Calculations on a surface O atom (bonded to 3 Mo, and to Si of the adsorbate; 0.3 Å above the adsorbate-free surface's top heavy atom) beside reacted Si(nPr)Cl3 (split into C3H7Cl2Si (on O) and Cl (on Mo)) on Mo(110), with half a layer of O in threefold hollows (2×1) (coverage 0.89 per nm²) with r2SCAN+rVV10 (remark: other products may be lower) yield a minimum O–Mo bond length of 2.17 Å, a distance from O to its farthest bonded Mo neighbor of 2.26 Å and an O(surface)-Si(adsorbate) bond distance of 1.66 Å.